DFT results

Crystal & Case & Theory & Remark & Result \\
\hline
Si(001) surface covered with SiO2 & Si dangling bond (backed by three Si, a model of the Pb1 centre) near the interface, 0.6 Å into the Si from interface 2, total charge 0, reaction: Si-H + HCl → Si-Cl + H2 & HISS + transition-state theory with a kT/h prefactor & one path at one site in one model; not checked against measurements & base-10 logarithm of the zero-point-corrected forward rate in s⁻¹ at 125 °C -1.9; base-10 logarithm of the zero-point-corrected forward rate in s⁻¹ at 400 °C 4.4; zero-point-corrected log10 of the reverse reaction rate in s⁻¹ at 125 °C -10.3; zero-point-corrected log10 of the reverse reaction rate in s⁻¹ at 400 °C -0.6 \\
an O vacancy near the interface of amorphous Al2O3 on amorphous InGa3Zn2O8 & 0.3 Å into the amorphous InGa3Zn2O8 from interface 1, total charge +2, reaction: H in the O vacancy + H on a nearby anion → the vacancy + H2 & HISS + transition-state theory with a kT/h prefactor & one path at one site in one model; not checked against measurements & base-10 logarithm of the zero-point-corrected forward rate in s⁻¹ at 125 °C -12.3; base-10 logarithm of the zero-point-corrected forward rate in s⁻¹ at 400 °C -1.8; zero-point-corrected log10 of the reverse reaction rate in s⁻¹ at 125 °C 3.8; zero-point-corrected log10 of the reverse reaction rate in s⁻¹ at 400 °C 7.7 \\
gallium dangling bond back-bonded to three nitrogen atoms near the interface of Al2O3 with the (0001) surface of Al0.25Ga0.75N & 0.9 Å into the Al0.25Ga0.75N from interface 1, the Ga face, (0001), of Al0.25Ga0.75N against Al2O3, total charge 0, reaction: Ga-H + H2O → Ga-OH + H2 & r2SCAN + transition-state theory with a kT/h prefactor & one path at one site in one model; not checked against measurements & base-10 logarithm of the zero-point-corrected forward rate in s⁻¹ at 125 °C 5.3; base-10 logarithm of the zero-point-corrected forward rate in s⁻¹ at 400 °C 8.7 \\
non-defect O atom near the interface of a-InGaZnO4 with an a-SiO2 overlayer & 3.2 Å into the amorphous SiO2 from interface 1, total charge +1, reaction: O-H → H on another O, sought towards the channel's middle & HISS + transition-state theory with a kT/h prefactor & one path at one site in one model; may include a change elsewhere in the stack; not checked against measurements & base-10 logarithm of the zero-point-corrected forward rate in s⁻¹ at 125 °C 2.9; base-10 logarithm of the zero-point-corrected forward rate in s⁻¹ at 400 °C 7.2; zero-point-corrected log10 of the reverse reaction rate in s⁻¹ at 125 °C -11.4; zero-point-corrected log10 of the reverse reaction rate in s⁻¹ at 400 °C -1.2 \\
threefold-coordinated Ge atom with one dangling bond and three Ge neighbours, near the interface between GeO2 and Ge(001) & 0.9 Å into the Ge from interface 1, total charge 0, reaction: Ge-H + HF → Ge-F + H2 & RPBE + transition-state theory with a kT/h prefactor & one path at one site in one model; not checked against measurements & base-10 logarithm of the zero-point-corrected forward rate in s⁻¹ at 125 °C -5.4; base-10 logarithm of the zero-point-corrected forward rate in s⁻¹ at 400 °C 2.3; zero-point-corrected log10 of the reverse reaction rate in s⁻¹ at 125 °C -4.4; zero-point-corrected log10 of the reverse reaction rate in s⁻¹ at 400 °C 2.9 \\
N vacancy close to the Si3N4/GaN interface for the two polar orientations of GaN & 3.9 Å into the GaN from interface 1, the Ga face, (0001), of GaN against Si3N4, total charge +2, reaction: H in the N vacancy → the vacancy + H on a nearby anion & HSE06 + transition-state theory with a kT/h prefactor & one path at one site in one model; a higher saddle may be missing; not checked against measurements & base-10 logarithm of the zero-point-corrected forward rate in s⁻¹ at 125 °C -15.6; base-10 logarithm of the zero-point-corrected forward rate in s⁻¹ at 400 °C -3.7 \\
a Si dangling bond (backed by two O and one Si) near the interface of SiO2 on Si0.75Ge0.25(110) strained to Si & 1.4 Å into the amorphous SiO2 from interface 1, total charge 0, reaction: Si-H → H in one of that atom's back bonds & HSE06 + transition-state theory with a kT/h prefactor & one path at one site in one model; the bonds that change differ from those named; a lower spin state wasn't relaxed; this method missed its lab check & base-10 logarithm of the zero-point-corrected forward rate in s⁻¹ at 125 °C -21.2; base-10 logarithm of the zero-point-corrected forward rate in s⁻¹ at 400 °C -7.0; zero-point-corrected log10 of the reverse reaction rate in s⁻¹ at 125 °C 0.7; zero-point-corrected log10 of the reverse reaction rate in s⁻¹ at 400 °C 5.9 \\
three-Ga-backed N dangling-bond trap near SiO2 on polar-face Al0.25Ga0.75N & 1.0 Å into the Al0.25Ga0.75N from interface 2, the N face, (000-1), of Al0.25Ga0.75N against SiO2, total charge 0, reaction: N• + H2 → N-H + H & HISS + transition-state theory with a kT/h prefactor & one path at one site in one model; not checked against measurements & base-10 logarithm of the zero-point-corrected forward rate in s⁻¹ at 125 °C 7.3; base-10 logarithm of the zero-point-corrected forward rate in s⁻¹ at 400 °C 9.8; zero-point-corrected log10 of the reverse reaction rate in s⁻¹ at 125 °C -0.5; zero-point-corrected log10 of the reverse reaction rate in s⁻¹ at 400 °C 5.2 \\
•C≡Si3 defect near the Al2O3/4H-SiC(0001) interface & 1.0 Å into the 4H-SiC from interface 2, the C face, (000-1), of 4H-SiC against Al2O3, total charge +1, reaction: among the atoms of C-H + H on an anion, a step that breaks C-H, O-Al and O-H and forms C-H, O-H and Al-O & r2SCAN + transition-state theory with a kT/h prefactor & one path at one site in one model; a more direct path may be much lower; not checked against measurements & base-10 logarithm of the zero-point-corrected forward rate in s⁻¹ at 125 °C -5.0; base-10 logarithm of the zero-point-corrected forward rate in s⁻¹ at 400 °C 2.6; zero-point-corrected log10 of the reverse reaction rate in s⁻¹ at 125 °C 1.2; zero-point-corrected log10 of the reverse reaction rate in s⁻¹ at 400 °C 6.2 \\
O vacancy near the interface of HfO2/SiO2 on Si(110) & 1.9 Å into the amorphous SiO2 from interface 1, the upper (110) face of Si against SiO2, total charge 0, reaction: Si-Si + H2 → Si-H + H-Si & HSE06 + transition-state theory with a kT/h prefactor & one path at one site in one model; not checked against measurements & base-10 logarithm of the zero-point-corrected forward rate in s⁻¹ at 125 °C -9.1; base-10 logarithm of the zero-point-corrected forward rate in s⁻¹ at 400 °C 0.1; zero-point-corrected log10 of the reverse reaction rate in s⁻¹ at 125 °C -14.5; zero-point-corrected log10 of the reverse reaction rate in s⁻¹ at 400 °C -3.1 \\
non-defect Ga-O bond near the interface of a-InGaZn4O7 covered by a-HfO2 & 2.1 Å into the amorphous InGaZn4O7 from interface 1, total charge 0, reaction: Ga-O + H2 → Ga-H + H-O & r2SCAN+rVV10 + transition-state theory with a kT/h prefactor & one path at one site in one model; not checked against measurements & base-10 logarithm of the zero-point-corrected forward rate in s⁻¹ at 125 °C 10.5; base-10 logarithm of the zero-point-corrected forward rate in s⁻¹ at 400 °C 11.7 \\
non-defect O atom near the interface of a-In3GaZn2O8 with an a-HfO2 overlayer & 5.5 Å into the amorphous HfO2 from interface 1, total charge +1, reaction: O-H → H on another O, sought towards the channel's middle & HISS + transition-state theory with a kT/h prefactor & one path at one site in one model; not checked against measurements & base-10 logarithm of the zero-point-corrected forward rate in s⁻¹ at 125 °C 9.9; base-10 logarithm of the zero-point-corrected forward rate in s⁻¹ at 400 °C 11.3 \\